{"formula": "CuInO", "sg": "#39", "case": "ε_[100] = -3%, uniaxial", "xc": "SevenNet-0 (machine-learned potential)", "atomic volume [Å³/atom]": 17.2}
{"formula": "ZnSiN2", "sg": "#156", "case": "(11-20)-plane biaxial strain: +2%", "xc": "PET-MAD-S 1.6 (machine-learned potential)", "atomic volume [Å³/atom]": 10.7}
{"formula": "TiSi2O6", "sg": "#5", "case": "ε_[010] = +1%, uniaxial", "xc": "rigid-ion Morse (force field)", "atomic volume [Å³/atom]": 14.5}
{"formula": "IrSbTe", "sg": "#29", "xc": "PBEsol", "atomic volume [Å³/atom]": 21.9}
{"formula": "AlB3N3P", "sg": "Pmm2", "case": "at 4.5 GPa", "xc": "PBE+D3(BJ)", "atomic volume [Å³/atom]": 10.4}
{"formula": "Ti2CaBaO6", "sg": "#123", "case": "(110)-plane biaxial strain: -1.2%", "xc": "LDA", "atomic volume [Å³/atom]": 11.5}
{"formula": "ordered In0.5Al1.5O3", "sg": "#8", "case": "(001)-plane biaxial strain: -1%", "xc": "PBE", "atomic volume [Å³/atom]": 10.7}
{"formula": "W4S5Se3", "sg": "Cm", "xc": "PBE+D3(BJ)", "atomic volume [Å³/atom]": 18.3}